Simulation summary

Ag2HgSiSe2Te2 in Cm, Cm chemical order, 58% hetero-pairs by DFT (LDA) (remark: doubtful: it includes the strain energy of another functional's geometry) -> energy relative to the Fmm2 order -4.196 meV/atom
AgAu3Al4O8 in Imm2 by mBJ -> mean electron mass 0.62 electron masses
Pt4NiGa in Cmmm, AFM stacking of FM (010) layers by DFT (PBEsol) -> density of states within about 0.4 eV of the Fermi level 0.847 states/eV per atom, largest spin moment on one atom 0.349 μB, energy relative to the ferromagnetic start -7.88 meV per Ni atom
CdZn3SnO6 in R3m by TPSS (remark: doubtful: it includes the strain energy of another functional's geometry) -> energy of formation -1.3 eV per atom
Li2MgNi3H9 in P-3m1, biaxial ε_∥ = +1.5%, (0001) plane by DFT (r2SCAN) -> lattice constant a 4.662 Å, lattice constant c 5.550 Å, density 3.550 g/cm³, mean distance to the nearest neighbour 1.752 Å, shortest distance from Li to its first shell of neighbours 2.218 Å, longest distance from Li to its first shell of neighbours 2.357 Å
Ti4CoHg3 in P4/mmm by DFT (r2SCAN) (remark: doubtful: the cell is unstable against strain in DFT) -> bulk modulus 121 GPa
MnTiF6 in Fm-3m by DFT (PBEsol) -> volume 15 Å³ per atom
KBiHf2O6 in R3 by DFT (PBEsol) -> median energy of the optical transitions 6.658 eV, hole mass (harmonic mean over directions) 2.148 m_e
C11H12FIN4O3 in P1 by optB86b-vdW -> hole mass (harmonic mean over directions) 2.459 m_e
BaMnSb2 in P4/nmm by hybrid DFT (HSE06) (remark: doubtful: it includes the strain energy of another functional's geometry) -> energy of formation -0.8 eV per atom
TaMnPd2 in I4/mmm by DFT (LDA) (remark: not the ground state) -> energy of formation -0.2 eV per atom
ordered KGaI0.5Br2.5 in P1 by DFT (r2SCAN) (remark: without LO-TO splitting) -> top optical phonon 230 cm⁻¹
NpNi2Ge2 in P4/mmm, +0.5% uniaxial strain along [001] by DFT (r2SCAN) -> volume 16 Å³ per atom
FeRh2Zn in P4/mmm by WC -> net moment 1.1 μB per atom
Pd7Cu in Fmmm by HSE12s -> density of states within about 0.2 eV of the Fermi level 0.935 states/eV per atom
CI4 (carbon tetraiodide) in C2/c, at 8 GPa by r2SCAN+D3(BJ)-ATM -> calculated band gap 0.6 eV